{"formula": "amorphous In-Ga-Zn oxide (In:Ga:Zn = 1:4:1)", "case": "O atom (neighbours Ga at 1.84 Å (which has 5 O), Ga at 2.09 Å (6 O), In at 2.20 Å (5 O), Ga at 2.25 Å (4 O); 2.43 Å from the defect) at an O vacancy (charge 0; the missing O was bonded to 3 Ga; nearest metals Ga at 1.5 Å, Ga at 1.7 Å, Ga at 2.3 Å, Ga at 3.1 Å and Zn at 3.1 Å)", "xc": "HSE06 on r2SCAN geometries", "remark": "such values missed their lab check; a learned potential made the glass", "nuclear quadrupole coupling constant C_Q of ¹⁷O [MHz]": 2.77, "EFG asymmetry parameter η": 0.15}